Calculated properties

When AbC/BcA-stacked SnSSe over HfSe₂ (S, Sn and Se planes from the bottom up) (sites lettered from the bottom, anions in capitals, strained to a common lattice) is calculated with HSE06 on r²SCAN+rVV10 geometries (remark: not checked against measurements), the valence band maximum relative to the vacuum above (at Γ) is -5.831 eV, the share of the valence band maximum on layer 1 from the bottom is 100 %, the share of the valence band maximum on layer 2 from the bottom is 0.00 %, the conduction band minimum relative to the vacuum above (at M) is -4.924 eV, the share of the conduction band minimum on layer 1 from the bottom is 9 % and the share of the conduction band minimum on layer 2 from the bottom is 91 %.
When the elementary step CHC(O)O* + O* → CC(O)O* + OH* on Rh(100) is calculated with optB88-vdW//rev-vdW-DF2 (remark: the same calculation in rev-vdW-DF2 missed its lab check), the activation barrier from the separately adsorbed reactants is 0.87 eV.
When the hafnium-hydrogen pair (Hf_La–Hᵢ) in A-type lanthanum(III) oxide (charge 0, at a 4-fold site of O, Cs symmetry, atom: the defect's H, with 6 La and 6 O as neighbours) is calculated with r²SCAN, the on-site force constant (stiffest axis, with all other atoms held) is 4.23 eV/Å², the on-site force constant (middle axis, with all other atoms held) is 3.00 eV/Å², the on-site force constant (softest axis, with all other atoms held) is 2.29 eV/Å² and the harmonic zero-point energy with H less that with D is 49 meV.
We ran HSE06 on interstitial H near the interface of SiO2 on Ge(001) (1.0 Å into the amorphous SiO2 from interface 2, bonded to 1 O at charge +1, bonded to 1 O at charge -1, Fermi level at the VBM of Ge, against H2 molecules) (remark: one site in one model; not checked against measurements) and found that its formation energy (charge +1) is 0.23 eV.
We ran rev-vdW-DF2 on the saddle point for F migration into the Mo(100) surface (the most weakly bound atom of an adsorbed layer of 10.1 F atoms/nm² (8 per cell), with the others left on the surface, between its most stable site up to 2.15 Å deep and that 2.15 to 4.3 Å deep) and found that its largest displacement of a host atom (in the cell, from all its F atoms together) is 0.64 Å and its strain energy of the host lattice (in the cell, from all its F atoms together) is 2.98 eV.
We ran r²SCAN+rVV10 on Ta(NtBu)(NEt2)3 adsorbed on Si(100)-(2×1), with one F on each dimer atom (coverage 0.42 per nm², intact) (remark: at best metastable, as a reacted form is lower in r2SCAN+rVV10) and found that its net Bader charge on the adsorbate is 0.17 e and its vacuum level shift on adsorption is -1.05 eV.
When Cu substituting for Co at the Σ3 (112)[1-10] symmetric tilt boundary in fluorite CoSi₂ (substituting for Co 3.2 Å from the boundary plane, one solute atom per 1.04 nm²) is calculated with r²SCAN (remark: not checked against measurements), the segregation energy from a substitutional site in bulk CoSi2 (negative if bound) is 0.23 eV.
We ran optB86b-vdW on r²SCAN geometries on vacancy-mediated iron diffusion in zirconium monocarbide (ZrC) (space group Fm-3m) (on C's site, paired with a vacancy of C) (remark: the same calculation in r2SCAN missed its lab check) and found that its activation energy of diffusion at a fixed vacancy concentration is 1.82 eV.